[r2SCAN+D4] P4S10 in P-1: rigidity modulus = 5 GPa, modulus of elasticity in tension = 13 GPa
[r2SCAN+rVV10] GaAl₂N₃ in Cmc2₁: rigidity modulus = 125 GPa, modulus of elasticity in tension = 314 GPa
[r2SCAN+rVV10] Ba₂MgHgP₂F₂ in P4̄m2: rigidity modulus = 32 GPa, modulus of elasticity in tension = 81 GPa
[DFT (PBEsol)] W₂Os₃Ir₃ in P2₁/m: rigidity modulus = 231 GPa, modulus of elasticity in tension = 578 GPa
[r2SCAN meta-GGA] AgAuSe in C2/m: rigidity modulus = 8 GPa, modulus of elasticity in tension = 22 GPa
[r2SCAN meta-GGA] Sr₂ZrSnO₆ in P2₁/c: rigidity modulus = 89 GPa, modulus of elasticity in tension = 225 GPa
[r2SCAN+rVV10] Na₃InSb₂ in Ibam: rigidity modulus = 11 GPa, modulus of elasticity in tension = 28 GPa
[r2SCAN meta-GGA] Ta₂V₂C₃ in C2/m: rigidity modulus = 144 GPa, modulus of elasticity in tension = 361 GPa
[r2SCAN+rVV10] AgHfF₇ in P2₁: rigidity modulus = 25 GPa, modulus of elasticity in tension = 64 GPa
[r2SCAN meta-GGA] Ti₂TaC₂N in P6₃/mmc: rigidity modulus = 210 GPa, modulus of elasticity in tension = 509 GPa
[r2SCAN meta-GGA] SnGe₂ in Imma: rigidity modulus = 38 GPa, modulus of elasticity in tension = 93 GPa
[r2SCAN meta-GGA] Zr₄Ta₉C₁₁ in P1̄: rigidity modulus = 174 GPa, modulus of elasticity in tension = 425 GPa
[r2SCAN meta-GGA] Ca₈Au₃Si₁₂ in P2: rigidity modulus = 41 GPa, modulus of elasticity in tension = 103 GPa
[DFT (PBEsol)] NaLa₂Th₂Os in P3̄m1: rigidity modulus = 13 GPa, modulus of elasticity in tension = 34 GPa
[r2SCAN meta-GGA] SrFeIr3In2Ge4 in Cm: rigidity modulus = 73 GPa, modulus of elasticity in tension = 182 GPa
[r2SCAN+U] double perovskite Ba₂CoMoO₆: rigidity modulus = 68 GPa, modulus of elasticity in tension = 176 GPa
[r2SCAN meta-GGA] Sc₃Ti₆C₈ in P3̄1m: rigidity modulus = 135 GPa, modulus of elasticity in tension = 329 GPa
[r2SCAN meta-GGA] Hf₆Nb₄₃Ge₂₃ in Pm: rigidity modulus = 91 GPa, modulus of elasticity in tension = 234 GPa
[r2SCAN meta-GGA] Cu₂Hg₂Be₃SiTe₈ in C2: rigidity modulus = 25 GPa, modulus of elasticity in tension = 65 GPa
[r2SCAN meta-GGA] CoPt₂ in R3̄m: rigidity modulus = 81 GPa, modulus of elasticity in tension = 217 GPa
[r2SCAN meta-GGA] Zr₂Mn₃Ge in R3̄m: rigidity modulus = 86 GPa, modulus of elasticity in tension = 186 GPa
[r2SCAN+rVV10] YSbI₆ in R3: rigidity modulus = 7 GPa, modulus of elasticity in tension = 18 GPa
[r2SCAN meta-GGA] Nb₄O₉(O₂) in P1: rigidity modulus = 55 GPa, modulus of elasticity in tension = 143 GPa
[DFT (PBEsol)] Zr₁₁N₁₂ in P3̄m1: rigidity modulus = 131 GPa, modulus of elasticity in tension = 335 GPa